{"compound": "alpha-PbO2-type germanium oxide", "system": "(010)-oriented surface, outermost layer 2 O, subsurface Ge, from the bulk band edges", "method": "HSE06", "ionization potential [eV]": 9.10}
{"compound": "Si2ON2", "space_group": "Cmc21", "system": "O on N's site", "method": "HSE06", "remark": "further charges may be stable", "transition level ε(+/-) measured from the VBM [eV]": 4.56, "transition level ε(+/-) measured down from the CBM [eV]": 2.03}
{"compound": "BaY2NiO5", "space_group": "Immm", "system": "(100) surface, ending in BaY2NiO5 over BaY2NiO5, from the bulk band edges", "method": "HSE06", "electron affinity [eV]": 0.91}
{"compound": "SrGeTeO₆", "space_group": "P312, No. 149", "system": "N_O center", "method": "HSE06", "transition level ε(3+/2+) measured from the VBM [eV]": 0.46, "transition level ε(3+/2+) measured down from the CBM [eV]": 4.67, "transition level ε(0/-) measured from the VBM [eV]": 3.10, "transition level ε(0/-) measured down from the CBM [eV]": 2.03}